Simulation summary

short-circuited Pd(110)/wurtzite AlN(0001)/Pd(110) capacitor, monodomain ferroelectric 8 cation layers thick, fcc Pd constrained to its in-plane lattice, abrupt interfaces | RPBE on r2SCAN+rVV10 geometries (remark: not checked against measurements) | internal electric field along the film normal (positive along the polarization): -4.7 MV/cm
free-standing α-Ga2O3 in the corundum structure (R-3c, (0001) slab, thickness = 6 cation layers), indices for (a, b, c) = (5.0, 5.0, 13.4) Å, 1 H2O(ads) per 22 Å² on each side | r2SCAN+rVV10 (remark: not checked against measurements) | mean cation q_Bader (cation layer 1 from the surface, two-face average): 1.95 e | mean cation q_Bader (cation layer 2 from the surface, two-face average): 1.98 e | mean cation q_Bader (cation layer 3 from the surface, two-face average): 1.97 e
dissociation of HCO* into CH* and O* on Si-terminated hexagonal MoSi2(10-11) | rev-vdW-DF2 (remark: not checked against measurements) | ΔE of reaction with adsorbates at infinite separation: -1.00 eV
gas-phase dissociative electron attachment e⁻ + SnCl2(NMe3) → SnCl2⁻ + NMe3 | B2GP-PLYP-D3(BJ)//ωB97X-D3(BJ) (remark: not checked against measurements) | reaction threshold energy from thermochemistry at 0 K: -0.33 eV
Co(0001) slab carrying a complete H adlayer in the fcc hollows, reaction HfCl4 → HfCl3* + Cl*, surface cell area 0.84 nm² | rev-vdW-DF2//r2SCAN+rVV10 (remark: r2SCAN+rVV10 missed its lab check on barriers; a higher saddle may lie on the way) | surface reaction barrier starting from the adsorbed state: 0.87 eV | transition-state energy referenced to the reactants at infinite separation: 0.47 eV
monoclinic ZrO2 in P21/c, C_i, charge state +2, C1 symmetry | HSE06 at r2SCAN's lattice | mean separation of the defect's carbon atom from 2 neighbouring oxygen atoms: 1.307 Å
lone calcium adatom on suspended monolayer 1H-MoS2 with a molybdenum monovacancy | HSE06+rVV10 on r2SCAN+rVV10 geometries (remark: the same calculation in r2SCAN+rVV10 missed its lab check) | binding strength at the deepest site, measured from the isolated atom (positive if bound): 7.08 eV | E_TS − E_free atom for penetration through the sheet: -5.32 eV | lowest-energy-site energy with respect to an adatom on the pristine monolayer: -5.53 eV | ΔE_TS for passing through the sheet (ref. adatom on pristine sheet): -3.77 eV
a free-standing (001) film of 6 cation layers cut from anatase (I41/amd) TiO2, 2×2 cell, with 6 HF taken up on each face per 57 Å² cell | r2SCAN on r2SCAN+rVV10 geometries (remark: not checked against measurements; these methods wrongly put other TiO2 phases below rutile) | excess energy over bulk rutile (space group P42/mnm) and isolated HF at 0 K: -408.5 meV per cation | bulk energy of the corresponding polymorph with respect to rutile (P42/mnm): -42.5 meV per cation
the reaction IrCp(CO)2(g) + 23/2 O3(g) → Ir(s) + 5 CO2(g) + 2 CO(g) + H2(g) + 23/2 O2(g) + 3/2 H2O(g) | ωB97M-V with measured sublimation enthalpies (remark: this method missed its lab check) | 298 K reaction enthalpy: -46.01 eV
oxygen vacancy near the Si4O5N2/Si(001) interface, 0.3 Å into the amorphous Si4O5N2 from interface 1, total charge 0, reaction: Si-Si + NH3 → Si-NH2 + H-Si | HSE06 (remark: one path at one site in one model; an end point may not be fully relaxed; more than one step, with one saddle converged; not checked against measurements) | activation energy of the reverse reaction: 2.81 eV
clean (111) surface of copper, reaction Hf(OtBu)4 → C16H35HfO4* + H* (by C-H scission; Hf(OtBu)4 = tetrakis(tert-butoxo)hafnium) at a full inhibitor layer of aniline (bound by aniline → C6H6N* + ½ H2; 5.4 per nm²), surface cell area 1.48 nm², p = 10 Pa | transition-state theory on optB88-vdW//r2SCAN+rVV10 (remark: not checked against measurements; a surface atom is drawn up, over an unknown barrier; from a constrained structure, not a true saddle; the final products' energy is unknown; with estimated vibrations) | log10 of the net rate per site in s⁻¹ at 150 °C, for this reaction in the absence of competing ones: -32.2 | log10 of the net rate per site in s⁻¹ at 250 °C, for this reaction in the absence of competing ones: -27.1 | log10 of the net rate per site in s⁻¹ at 350 °C, for this reaction in the absence of competing ones: -23.6
a-InGaZnO4 (cooling rate 270 K/ps), O atom (bonded to 2 In and 2 Zn; 3.37 Å from the defect) at an O vacancy (charge +2; the missing O was bonded to 1 In, 1 Ga and 2 Zn; nearest metals Zn at 1.6 Å, In at 2.3 Å, Zn at 2.3 Å, Ga at 2.7 Å and In at 3.4 Å) | LAK on r2SCAN geometries (remark: such values missed their lab check; a learned potential made the glass) | NQCC C_Q for ¹⁷O: 1.78 MHz
conversion of [Pt(H2O)4]²⁺ to the neutral complex [Pt(SO4)(H2O)3] in aqueous solution by uptake of SO4²⁻ and loss of H2O, ligand, in any protonation state: sulfate | LC-ωPBE-D3(BJ)/SMD//B3LYP-D4 with no outer waters (remark: the same calculation in ωB97M-V/SMD missed its lab check; the method's mean absolute error on like measurements is 8.8 log units) | log10 of the association constant at 25 °C: 15.5
gas-phase reaction WCl5(PH3) → WCl5 + PH3 | a collision-limit estimate on ωB97M(2)//PBE0-D3(BJ) (remark: not checked against measurements; spin-orbit coupling is treated only roughly) | maximum possible log10 k∞ at 200 °C, k∞ in s⁻¹: 9.3 | maximum possible log10 k∞ at 300 °C, k∞ in s⁻¹: 10.6 | maximum possible log10 k∞ at 400 °C, k∞ in s⁻¹: 11.5
isolated neutral C–Ta atom pair, energies in the center-of-mass system, collision at zero impact parameter, lowest state found | scalar-relativistic PBE0 (remark: not checked against measurements; lacks spin-orbit coupling, which matters here) | minimum internuclear distance at a collision energy of 1 eV: 1.332 Å | minimum internuclear distance at a collision energy of 3 eV: 1.292 Å | minimum internuclear distance at a collision energy of 10 eV: 1.194 Å | minimum internuclear distance at a collision energy of 30 eV: 1.043 Å | minimum internuclear distance at a collision energy of 100 eV: 0.834 Å
p-OSG (SiCOH) with 2 CH3 per 3 Si (cell composition Si27C18O45H54), reaction Si-CH3 + H2O → Si-OH + CH4 of one molecule with one Si-CH3 bond, for one 1.83 Å Si–C bond selected for low transition-state energy, attacked Si coordinated by 3 O and 1 C, leaving C by 3 H and 1 Si, at 110°, 110° and 112° to the breaking bond | transition-state theory on r2SCAN+rVV10 (remark: not checked against measurements; the glass is a bond-switching model; no tunnelling or back reaction) | log10(A/s⁻¹) at 900 °C (ZPE term included in A): 11.0
In dangling bond (back-bonded to two P and one O) near the Al2O3/In-terminated InP(001) interface, 0.5 Å into the InP from interface 1, the upper cation-terminated (001) face of InP against Al2O3, total charge 0, reaction: In• + H2 → In-H + H | r2SCAN+rVV10 (remark: one path at one site in one model; the released atom ends up bonded, not free; not checked against measurements) | formation energy of the initial state from the neutral dangling bond and gas-phase H2: -0.12 eV | saddle-point energy relative to the neutral dangling bond and H2 at infinite separation: 1.07 eV | reaction energy from isolated reactants to isolated products: 1.83 eV
H-adatom defect on free-standing monolayer PdS2 in the pentagonal phase | r2SCAN+rVV10 (remark: such values missed their lab check) | (0/+1) thermodynamic transition level above the valence band edge: 0.36 eV | (0/+1) thermodynamic transition level below the conduction band edge: 1.07 eV | vacuum-referenced (+1/0) charge transition level: -5.39 eV | (−1/0) thermodynamic transition level above the valence band edge: 1.00 eV | (−1/0) thermodynamic transition level below the conduction band edge: 0.43 eV | vacuum-referenced (0/-1) charge transition level: -4.75 eV
homogeneous gas reaction Al(CH3)3 + CH3 → Al(CH2)(CH3)2 + CH4 (abstraction route) | PBE0-D3(BJ)//ωB97X-D3(BJ) (remark: the same calculation in ωB97M-V missed its lab check on activation energies) | H(TS) − H(separated reactants) at 298 K on the doublet (S = 1/2) surface: 30.3 kJ/mol
pristine NiAl (110) facet, surface Ni atom (bonded to 6 Al and 4 Ni, and to Hf of the adsorbate; 0.2 Å below the adsorbate-free surface's top heavy atom) beside intact adsorbed HfCl4, coverage 1.08 × 10¹⁴ cm⁻² | r2SCAN ΔSCF on r2SCAN+rVV10 geometries (remark: its lab check passed, but had no case like this) | Fermi-referenced Ni 2p3/2 XPS binding energy calibrated to a single measured peak: 853.53 eV | Ni 2p3/2 core-level shift with respect to the substrate line: 0.66 eV | initial-state contribution to the Ni 2p3/2 core-level shift relative to the substrate peak: 0.66 eV | final-state component of the Ni 2p3/2 CLS (referenced to the substrate line): 0.00 eV
cyclic surface species cyclo[CH(SiI3)CHCHCHCH] on the mixed cobalt/silicon-terminated CoSi(100) face | optB88-vdW//rev-vdW-DF2 (remark: the same calculation in rev-vdW-DF2 missed its lab check on binding energies) | Gibbs adsorption energy within the harmonic approximation at 200 °C and 10 Pa: -0.75 eV | Gibbs adsorption energy within the harmonic approximation at 300 °C and 10 Pa: -0.43 eV | Gibbs adsorption energy within the harmonic approximation at 400 °C and 10 Pa: -0.12 eV
dication [Ru(NH2OH)(H2O)5]²⁺ in water, octahedral, singlet, ligand bound by 1 amine N, protonated at O on N; ligand, in any protonation state: hydroxylamine | ωB97M-V/SMD//B3LYP-D4 with 12 explicit outer waters | total intrinsic atomic orbital (IAO) charge on the outer waters: 0.52 e
isolated neutral Li–Cs atom pair, zero of energy at infinitely separated atoms, lowest electronic state obtained | scalar-relativistic CCSD(T) (remark: not checked against measurements) | V(r = 3 Å): -0.446 eV
hexagonal SiC in P63mc, 1/3[-1100](0001) slip, 4H, glide-set plane, in-plane biaxial strain ε_∥ = −2% (compressive) | HSE06 on r2SCAN geometries (remark: not checked against measurements) | γ_us (normal relaxation only): 3536 mJ/m² | GSFE at full slip (normal relaxation only): 17.2 mJ/m²
amorphous Al2O3 capped with amorphous ZrO2, Al atom (bonded to 4 O at 1.78 to 1.92 Å; 2.1 Å from the defect's centre; 0.1 Å into the amorphous Al2O3 from the interface) at an O vacancy (charge +2; 0.6 Å into the amorphous ZrO2 from the interface) in a stack | HSE06 (remark: one small model of the interface; includes a wider rearrangement of the stack) | ground-state intrinsic atomic orbital (IAO) charge on the aluminum atom: 1.30 e
orthorhombic Lu3Cu4Ge4 in Immm, r2SCAN-optimized geometry with lattice parameters a < b < c | LAK + Boltzmann transport with a constant mean free path (remark: the same calculation in r2SCAN missed its lab check; a component's sign depends on the scattering that is assumed; so anisotropic that a polycrystal's value can lie far from the mean) | ordinary Hall coefficient for B ∥ a and ω_cτ ≪ 1 at 295 K (R_H < 0 for electrons): 5.29 ×10⁻¹⁰ m³/C | normal Hall coefficient at 295 K (low field along b, negative for n-type conduction): 4.14 ×10⁻¹⁰ m³/C | low-field ordinary R_H (295 K, H ∥ c): 10.6 ×10⁻¹⁰ m³/C | direction-averaged initial slope dρ_H/dB of the ordinary Hall resistivity at 295 K (negative if electron-like): 6.67 ×10⁻¹⁰ m³/C
GeF2Cl⁻ + Cl dissociation channel of isolated GeF2Cl2⁻ | ωB97M-V//ωB97X-D3(BJ) (remark: not checked against measurements) | ΔE of dissociation at 0 K: 1.95 eV
amorphous Al2O3 surface bearing 7.2 OH groups per nm², Mo(CO)6 adsorbed on a full inhibitor layer of 2,2,6,6-tetramethyl-3,5-heptanedione (enol) (bound by Hthd + OH* → C11H19O2* + H2O; 1.8 per nm²), surface cell area 1.11 nm² | transition-state theory on HSE06-D3(BJ)//r2SCAN+rVV10 (remark: not checked against measurements; one patch of a glass that a learned potential made; the slab has a lower form; with estimated vibrations) | lg(k_des/s⁻¹), molecular desorption, T = 150 °C: 12.6
a free-standing (100) film of 6 cation layers cut from polar orthorhombic (Pca21) HfO2, polar axis c, in-plane lattice relaxed, with areas as cut, bare | HSE06 on r2SCAN+rVV10 geometries (remark: not checked against measurements) | E(parent bulk) − E(monoclinic P21/c bulk): 72.4 meV per cation
gas-phase reaction SnMe3(OiPr) → SnHMe3 + Me2CO | r2SCAN-D4//PBE0-D3(BJ) (remark: not checked against measurements) | one-step activation enthalpy at 298 K: 177.4 kJ/mol
polar orthorhombic (Pca21) Hf0.5Zr0.5O2 with Ga on 3.12% of the cation sites and Ta on 3.12% of the cation sites, stress-free, one quasi-random Hf15Zr15GaTaO64 cell, uniform polarization reversal through the tetragonal structure | PBEsol (remark: not checked against measurements) | polarization switching barrier: 45.0 meV per formula unit | relative energy of the reversed state (initial state = 0, dopants not redistributed): 0.4 meV per formula unit | ½ΔP on switching, c-axis component: 52.5 μC/cm2
periclase (MgO), oxygen monovacancy (V_O), +2 charge state, 1 × 10²⁰ defects per cm³, at 300 K within the relaxation time approximation, excluding scattering by free carriers | HSE06 (partly with r2SCAN force constants) + T-matrix and Boltzmann transport (remark: the same calculation in r2SCAN missed its lab check on dopants that give free carriers; the defect's scattering is probably a little low; a lower structure may have been missed; this charge state may not be the stable one) | cut-off frequency below which phonon modes account for 50% of the lattice heat conduction: 5.6 THz | MFP below which phonons contribute 50% of the lattice thermal conductivity: 35 nm